DFT results

formula  functional  shear modulus (Hill average) [GPa]  Young's modulus (Hill average) [GPa]  energy relative to the rocksalt structure [meV/atom]  Poisson's ratio (Hill average)  longitudinal speed of sound in a polycrystal [km/s]  transverse speed of sound in a polycrystal [km/s]
zinc-blende scandium nitride  MACE-MPA-0 (machine-learned potential)  40.69  111.4  299.2  0.369  7.680  3.498